Computed values

BLYP predicts that Ba3Au2Zn2As4 (space group P-3m1) (+3% uniaxial strain along [1-100]) has an energy relative to the unstrained cell of 5.054 meV/atom and a uniaxial stress, positive in tension of 1.987 GPa. BLYP predicts that ordered In0.5Ga0.5Sb (space group P3m1) has a volume of 35.9 Å³/atom. DFT-HSE06 predicts that Y2NiAuC (space group P4/mmm) has a bulk modulus of 115 GPa. PBE0 predicts that cubic MnZrF6 (space group Fm-3m) has a theoretical band gap of 6.53 eV. DFT-PBEsol predicts that Sb3Ga2N4As (space group R3m) has a theoretical band gap of 0.00 eV. PET-MAD-S 1.6 (machine-learned potential) predicts that NaTl2NbSe4 (space group I-42m) has a bulk modulus of 20 GPa. DFT-PBEsol gives Ti3RuPt2Fe3Al3 (space group Imm2) a mean distance from Pt to its 8 nearest neighbours of 2.595 Å. r2SCAN+D3(BJ)-ATM predicts that ordered Sr0.5Ba0.5O2 (space group C2) (in the SrCaO4 lattice) has a long-wavelength refractive index (mean over directions) of 1.857.